Simulation summary

Q: What does r2SCAN+rVV10 with HSE06 band edges give for I-42m Cu2ZnGeSe4(101) on R-3 MgPSe3(0001)?
A: The valence band offset E$_{v}$(Cu$_{2}$ZnGeSe$_{4}$) − E$_{v}$(MgPSe$_{3}$) is 0.94 eV and the conduction band offset E$_{c}$(Cu$_{2}$ZnGeSe$_{4}$) − E$_{c}$(MgPSe$_{3}$) is -1.26 eV.

Task: estimate the r2SCAN+rVV10 result for tetragonal ZrSiSe(001) on top of tetragonal CdZnTe$_{2}$(100) [zincblende (110)] (remark: this method failed a lab check: work of separation).
Answer: work of separation W$_{sep}$ 0.24 J/m²

Task: estimate the r2SCAN+rVV10 result for hexagonal WS$_{2}$(0001) on top of rhombohedral AlF$_{3}$(0001).
Answer: work of separation W$_{sep}$ 0.18 J/m², closest atomic contact across the interface 3.00 Å and interfacial dipole shift -0.01 eV

Task: estimate the HSE06+SOC result for GaAs0.625P0.375/In0.75Al0.25P on GaAs(001).
Answer: conduction band offset E$_{c}$(In$_{0.75}$Al$_{0.25}$P) − E$_{c}$(GaAs$_{0.625}$P$_{0.375}$) 0.007 eV, valence band offset E$_{v}$(GaAs$_{0.625}$P$_{0.375}$) − E$_{v}$(In$_{0.75}$Al$_{0.25}$P) 0.390 eV, theoretical E$_{g}$(GaAs$_{0.625}$P$_{0.375}$) 1.605 eV and theoretical E$_{g}$(In$_{0.75}$Al$_{0.25}$P) 2.002 eV

Q: What does DFT-r2SCAN give for the LuTa/Al$_{2}$O$_{3}$ interface (remark: a learned potential made the glass; this method failed a lab check: effective work function on HfO₂)?
A: The effective work function (EWF) is 3.565 eV.

Q: What does r2SCAN+rVV10 give for tetragonal BaSrTi$_{2}$O$_{6}$(110) [perovskite (100)] on top of orthorhombic K$_{2}$PtS$_{2}$(011)?
A: The work of separation W$_{sep}$ is 0.60 J/m², the closest atomic contact across the interface is 2.72 Å and the interfacial dipole shift is 1.16 eV.

Q: What does DFT-r2SCAN give for amorphous Tb0.7Zr0.3O1.65 on GaAs (remark: a learned potential made the glass; this method failed its lab check)?
A: The dielectric film density is 7.139 g/cm³ and the optical permittivity of the dielectric is 4.028.

Q: What does r2SCAN+rVV10 give for rock-salt HoAs(100) on top of cubic BAs(110) (remark: this method failed a lab check: work of separation)?
A: The work of separation W$_{sep}$ is 0.54 J/m².